Simulation summary

Formula	Space group	Functional	Result
KNaPo	No. 62	r2SCAN shifted to the HSE06 gap with spin–orbit coupling	n (E ∥ a, λ = 589 nm) 2.51; index of refraction for b-polarized light (589 nm) 2.53; index of refraction for c-polarized light (589 nm) 2.60
SrSeF6	No. 166	r2SCAN shifted to the HSE06 gap	n(E ⊥ c) at 589 nm 1.74; index of refraction for c-polarized light (589 nm) 1.79
C22H32N4O4	No. 2	r2SCAN+rVV10 shifted to the HSE06 gap	RI at 589 nm (27° from the c axis) 1.55; real part of the refractive index at 589 nm with the electric field 26° off the a axis 1.78; refractive index for 589 nm light polarised at an angle of 28° to the b-axis 1.89
Cs2SrI2Cl2	No. 139	r2SCAN+rVV10 shifted to the HSE06 gap	n(E ⊥ c) at 589 nm 1.74; index of refraction for c-polarized light (589 nm) 1.77
C12H18N4Se2	No. 15	r2SCAN+rVV10 shifted to the HSE06 gap	refractive index n for 589 nm light polarised almost normal to the a–b plane 1.68; index of refraction for b-polarized light (589 nm) 1.88; real part of the refractive index at 589 nm with the electric field 4° off the a axis 2.06
CaSnSe2	No. 166	r2SCAN+rVV10 shifted to the HSE06 gap	n(E ⊥ c) at 589 nm 3.49; index of refraction for c-polarized light (589 nm) 3.41
NaFeO2	P41212	r2SCAN+U shifted to the HSE06 gap	n(E ⊥ c) at 589 nm 1.88; index of refraction for c-polarized light (589 nm) 1.86
Cs2Mo4O13	No. 2	r2SCAN shifted to the HSE06 gap	real part of the refractive index at 589 nm with the electric field 12° off the a axis 2.01; n(589 nm, E nearly ⊥ ac) 2.05; RI at 589 nm (25° from the c axis) 2.05
RbHCl	P21/c	r2SCAN+rVV10 shifted to the HSE06 gap	RI at 589 nm (41° from the c axis) 1.48; index of refraction for b-polarized light (589 nm) 1.48; real part of the refractive index at 589 nm with the electric field 39° off the a axis 1.50
Pr2(HPO3)3·H2O	P21/c	r2SCAN shifted to the HSE06 gap	index of refraction for b-polarized light (589 nm) 1.67; RI at 589 nm (3° from the c axis) 1.68; refractive index at 589 nm nearly normal to the bc plane 1.71
C20H8Cl2N4O4	No. 14	r2SCAN+rVV10 shifted to the HSE06 gap	RI at 589 nm (21° from the c axis) 1.58; index of refraction for b-polarized light (589 nm) 2.20; real part of the refractive index at 589 nm with the electric field 25° off the a axis 2.22
CaMn2F6	No. 136	r2SCAN+U shifted to the HSE06 gap	n(E ⊥ c) at 589 nm 1.47; index of refraction for c-polarized light (589 nm) 1.49
C7H15F6N2O2P	No. 4	r2SCAN+rVV10 shifted to the HSE06 gap	RI at 589 nm (18° from the c axis) 1.52; index of refraction for b-polarized light (589 nm) 1.52; real part of the refractive index at 589 nm with the electric field 33° off the a axis 1.59
SeS	No. 5	r2SCAN+rVV10 shifted to the HSE06 gap	index of refraction for b-polarized light (589 nm) 2.63; real part of the refractive index at 589 nm with the electric field 7° off the a axis 2.97; refractive index n for 589 nm light polarised almost normal to the a–b plane 3.35
Li4MnPdO6	C2	r2SCAN+U shifted to the HSE06 gap	index of refraction at 589 nm for light polarized perpendicular to the ab-plane 2.30; index of refraction for b-polarized light (589 nm) 2.50; n (E ∥ a, λ = 589 nm) 2.52
MnV3Sb2(PO4)6	P1	r2SCAN+U shifted to the HSE06 gap	RI at 589 nm (65° from the c axis) 1.82; RI at 589 nm (39° from the c axis) 1.85; real part of the refractive index at 589 nm with the electric field 22° off the a axis 1.98
Ca4TiN4	P-1	r2SCAN shifted to the HSE06 gap	refractive index for 589 nm light polarised at an angle of 9° to the b-axis 2.49; RI at 589 nm (27° from the c axis) 2.51; real part of the refractive index at 589 nm with the electric field 21° off the a axis 2.57
Bi3AsTe3S3	No. 160	r2SCAN+rVV10 shifted to the HSE06 gap	n(E ⊥ c) at 589 nm 6.78; index of refraction for c-polarized light (589 nm) 5.22
NH4PbCl3	No. 146	r2SCAN shifted to the HSE06 gap	n(E ⊥ c) at 589 nm 1.88; index of refraction for c-polarized light (589 nm) 1.94
Tl2Pb2USe6	No. 12	r2SCAN+rVV10 shifted to the HSE06 gap	refractive index n for 589 nm light polarised almost normal to the a–b plane 3.23; real part of the refractive index at 589 nm with the electric field 7° off the a axis 3.47; index of refraction for b-polarized light (589 nm) 3.77
Ba3Pt2ZrO9	P63/mmc	r2SCAN shifted to the HSE06 gap	n(E ⊥ c) at 589 nm 2.23; index of refraction for c-polarized light (589 nm) 2.33
K3MgPu2O9	No. 164	r2SCAN shifted to the HSE06 gap	n(E ⊥ c) at 589 nm 2.35; index of refraction for c-polarized light (589 nm) 2.40
SrCo2V2O8	No. 110	r2SCAN+U shifted to the HSE06 gap	n(E ⊥ c) at 589 nm 2.22; index of refraction for c-polarized light (589 nm) 2.20
Ba(XeF2)5(AsF6)2	Fmmm	r2SCAN shifted to the HSE06 gap	n (E ∥ a, λ = 589 nm) 1.47; index of refraction for b-polarized light (589 nm) 1.70; index of refraction for c-polarized light (589 nm) 1.57
Sr2YCu2MnO7	Ima2	r2SCAN+U shifted to the HSE06 gap	n (E ∥ a, λ = 589 nm) 2.30; index of refraction for b-polarized light (589 nm) 2.84; index of refraction for c-polarized light (589 nm) 2.93
Rb3Au2TlBi2	No. 6	r2SCAN+rVV10 shifted to the HSE06 gap	real part of the refractive index at 589 nm with the electric field 15° off the a axis 2.91; RI at 589 nm (37° from the c axis) 3.92; index of refraction for b-polarized light (589 nm) 4.36
Tl2BeSiTe4	No. 121	r2SCAN shifted to the HSE06 gap with spin–orbit coupling	n(E ⊥ c) at 589 nm 3.68; index of refraction for c-polarized light (589 nm) 4.45
C5H8N12O5	P-1	r2SCAN+rVV10 shifted to the HSE06 gap	RI at 589 nm (45° from the c axis) 1.48; refractive index for 589 nm light polarised at an angle of 36° to the b-axis 2.02; real part of the refractive index at 589 nm with the electric field 27° off the a axis 2.09
Rb7Au3O2	No. 139	r2SCAN shifted to the HSE06 gap	n(E ⊥ c) at 589 nm 1.95; index of refraction for c-polarized light (589 nm) 2.28
CsLiCl2F8	No. 12	r2SCAN shifted to the HSE06 gap	real part of the refractive index at 589 nm with the electric field 38° off the a axis 1.37; RI at 589 nm (42° from the c axis) 1.81; index of refraction for b-polarized light (589 nm) 1.83
Tl2US4	No. 55	r2SCAN shifted to the HSE06 gap with spin–orbit coupling	n (E ∥ a, λ = 589 nm) 3.22; index of refraction for b-polarized light (589 nm) 3.50; index of refraction for c-polarized light (589 nm) 3.12
CsAcNb2O7	No. 123	r2SCAN shifted to the HSE06 gap	n(E ⊥ c) at 589 nm 2.06; index of refraction for c-polarized light (589 nm) 2.09